Calculated properties

Q: What does B3LYP-D4/C-PCM with 12 explicit outer waters give for the [AsO3(C6H5O2)]²⁻ dianion in the aqueous phase (tetrahedral, singlet, ligand bound by 1 phenolic O, protonated at phenolic O; ligand, in any protonation state: catecholate)?
A: The mean As–O bond length to the ligand's phenol group is 1.832 Å, the average As–O(oxo) bond length is 1.682 Å, the number of H-bonds donated to outer-shell waters is 0.00 and the hydrogen-bond number NHB (donor: outer waters, acceptor: solute) is 8.